[DFT-PBEsol] MoCoGe(001) surface (Pnma, No. 62), 13.9 Å film: density of states within about 0.2 eV of the Fermi level = 0.925 states/eV per atom
[DFT (r2SCAN)] CdAl4P4Se (R3m, No. 160), point defect Vac_P^0 (site 3 of 4), 40-atom cell (remark: doubtful: the moment doesn't fit the electron count, so bands are partly filled on this k-mesh): net spin moment of the cell = 0.778 μB, largest spin moment on one atom = 0.076 μB
[DFT (r2SCAN)] TlCdAsBr6 (P312, No. 149), point defect Br_i^0, 27-atom cell, from the pure elements: defect formation energy = 0.8 eV
[optPBE-vdW] ordered Cs0.5Rb0.5InBr2 (C2, No. 5): volume = 42 Å³ per atom
[DFT-PBEsol] CaLaPt4In2 (P-6m2, No. 187), point defect Ag_Pt (next to 3 Ca, 3 In, 1 La and 4 Pt), 1 in 16: density of states within about 0.4 eV of the Fermi level = 0.454 states/eV per atom
[hybrid DFT (HSE06)] Ag2HgSiSe4 (I-42m), (100) surface, 5.8 Å film: mean distance to the nearest neighbour = 2.359 Å, distance between the film's outermost nuclei = 5.716 Å, shortest distance between two atoms = 2.197 Å
[DFT (LDA)] Pt3O4 (Pm-3n), (111) surface, 6.4 Å film (remark: doubtful: it includes the strain energy of another functional's geometry): surface energy = 1.9 J/m²
[vdW-DF3-opt1] 211 MAX phase Ta2AlC(11-20) surface, 7.7 Å film: density of states within about 0.2 eV of the Fermi level = 0.685 states/eV per atom
[DFT-PBEsol] Ag3Zn2F8 (C2/m, No. 12): lattice constant a = 12.02 Å, lattice constant b = 6.370 Å, lattice constant c = 5.256 Å, density = 5.381 g/cm³, mean distance to the nearest neighbour = 2.064 Å, β of the conventional cell = 111.5 °
[PBEsol+SOC] CoSn, (10-10) film, about 10 Å thick, with Pb for the outermost Sn: density of states within about 0.2 eV of the Fermi level = 1.154 states/eV per atom, largest spin moment on one atom = 0.433 μB, largest orbital moment on one atom, in size = 0.066 μB
[vdW-DF2] B11 TiAg, point defect Au_Ti, 1 in 16: density of states within about 0.4 eV of the Fermi level = 0.713 states/eV per atom
[r2SCAN+D3(BJ)] Hf2TiSnS8 (C2/m): energy of formation = -1.5 eV per atom
[DFT-PBEsol] Ni3In (P63/mmc), V substituting for In, 16.7% V: density of states within about 0.4 eV of the Fermi level = 1.181 states/eV per atom, net spin moment of the cell = 0.000 μB, largest spin moment on one atom = 0.000 μB
[MACE-MPA-0 (machine-learned potential)] NbW2S3Te2Se (Cm) (remark: doubtful: it includes the strain energy of another functional's geometry): energy of formation = -0.6 eV per atom
[DFT (r2SCAN)] ordered Sn0.5Ge1.5C(11-20) surface (P3m1, No. 156), 5.4 Å film: calculated band gap = 0.0 eV
[DFT (r2SCAN)] MgPt2Zn2Ga2 (R-3m): density of states within about 0.2 eV of the Fermi level = 0.221 states/eV per atom